tetragonal O4 Ru1 W1 in P-42₁m, No. 113
functional: r²SCAN
V/N: 11.0 A^3/atom

orthorhombic K1 Mn1 O2 in Cmcm, No. 63, double counting: following, bands: pbesol, kelvin: 600
functional: PBEsol+DMFT at 600 K, paramagnetic
paramagnetic DFT+DMFT gap: 3.0 eV
maximum persistent local magnetic moment along one axis in the paramagnetic state (DMFT): 3.90 μB
maximum DMFT instantaneous local moment √⟨m_z²⟩: 3.98 μB

triclinic ordered MnSn₀.₅Ge₀.₅ in P1, No. 1
functional: r²SCAN
volumetric mass density: 7.05 g/cm³
decomposition energy (negative if stable): 54 meV per atom
cohesive energy (E_coh): 3.48 eV atom⁻¹
density of states at the Fermi energy: 0.47 per eV per atom

CoPdSe2 in P42/mmc
functional: GGA-PBEsol
magnetic moment: 0.00 μB per atom

cubic ordered Zr₀.₅Ti₀.₅F₃ in Fm-3m, No. 225
functional: r2SCANh
magnetic moment: 0.00 μB per atom

dhcp cobalt in P6₃/mmc, No. 194
functional: r²SCAN
max. atomic moment: 1.92 μB
spontaneous magnetization: 1.94 T
Fermi-level spin polarization magnitude: 59 %
energetic preference for ferromagnetism over the lowest-lying alternative ordering: 147 meV per magnetic atom
experimental value: Co (hexagonal, P63/mmc): saturation magnetisation 1.759 T; Co (phase not stated): ordered moment 1.71 μB (for Co, net of 3d and 4s parts, neutron diffraction)

triclinic La1 N1 Ni2 O5 in P1, No. 1
functional: r2SCAN+U
ΔE_f: -1.68 eV atom⁻¹

trigonal Bi1 Nb1 Sb2 Te6 in P3, No. 143
functional: r2SCAN+rVV10
ΔE_f: -0.24 eV atom⁻¹

monoclinic Al2 Nb1 O5 in P2, No. 3
functional: r²SCAN
calculated lowest direct bandgap: 0.57 eV

La2PdS5 in P21
functional: r2SCAN+rVV10
ΔE_f: -1.69 eV atom⁻¹

trigonal Fe1 Mn2 Ni9 in P-3m1, No. 164
functional: r²SCAN
shear modulus μ: 105 GPa
Young's modulus of elasticity: 267 GPa

CuSi3 in Cmmm
functional: r²SCAN
V/N: 17.5 A^3/atom